Q: What does MACE-MPA-0 (machine-learned potential) give for rhombohedral Cu<sub>3</sub>NiCo [R3m]?
A: The shear modulus (Hill average) is 69.45 GPa, the Young's modulus (Hill average) is 181.6 GPa, the elastic constant C11 is 283.6 GPa, the elastic constant C12 is 118.8 GPa, the elastic constant C13 is 79.85 GPa and the elastic constant C33 is 288.7 GPa.

Q: What does PET-OMAD-S (machine-learned potential) give for monoclinic ordered Si<sub>2.5</sub>Ge<sub>1.5</sub>C [Cm]?
A: The shear modulus (Hill average) is 66.18 GPa, the Young's modulus (Hill average) is 164.8 GPa, the highest zone-centre vibration of the computed cell is 705.1 cm⁻¹, the Poisson's ratio (Hill average) is 0.245, the Vickers hardness (empirical estimate) is 9.993 GPa and the longitudinal speed of sound in a polycrystal is 7.098 km/s.